Calculated properties

scheelite-type BiF4Li, gap: HSE06, wavelength: 589, thickness: 500 by r²SCAN with independent particles and HSE06's gap -> IPA optical dielectric constant 2.84
Os3Ir2Cu3 intermetallic (R3m) by r2SCAN meta-GGA -> average volume per atom 13 Å3/atom
FeH2O4Rh (P2_1/c) by r2SCAN meta-GGA -> calculated smallest direct band-gap energy Eg,dir 0.84 eV
barium lanthanum manganese sulfide BaLa2MnS5 (I4/mcm) by DFT (PBE) -> calculated energy band gap 1.1 eV
cobalt manganese germanide Co2MnGe (Fm-3m), transition: Curie by PBE force theorem, mean field -> Curie temperature TC in the mean-field approximation (force theorem) 1196 K
BiCuSeCl2 (Cmcm) by r²SCAN+rVV10 -> average volume per atom 23 Å3/atom
magnesium telluride (F-43m) by DFT (PBE) -> mass per unit volume 3.66 g/cc, formation energy ΔEcp relative to the most competing phases 1 meV per atom, cohesive energy Ec 2.84 eV atom⁻¹ [experiment: MgTe (phase not stated): cohesive energy 132 kcal/mol (four-coordinate structure); MgTe (wurtzite, P63mc): density 3.85 g/cm³]
lithium cobalt arsenate (Pc) by DFT (PBE) -> mass per unit volume 3.68 g/cc, formation energy ΔEcp relative to the most competing phases 99 meV per atom, cohesive energy Ec 4.47 eV atom⁻¹